First-principles data

Ac2ZnGeO6 (Fm-3m) by HSE06 → computed least direct gap 4.64 eV
hexagonal C2MgTi3 (P6_3/mmc) by r2SCAN → density 3.87 g/cm³, energy above competing phases 34 meV/atom, cohesive energy 5.88 eV/atom, states at Fermi level 0.40 per eV per atom